* Al0.1875Ga0.8125N/Al0.3125Ga0.6875N on GaN(0001): HSE06 + spin-orbit coupling (remark: this method failed a lab check: barrier for holes) hole barrier from the first layer into the second 0.0820 eV